Simulation summary

BaAg2C2O6 (space group P-3) by DFT-HSE06 -> calculated band gap 4.12 eV
Ag2MgGeS2Se2 (space group Fmm2) by DFT-PBEsol -> calculated band gap 0.33 eV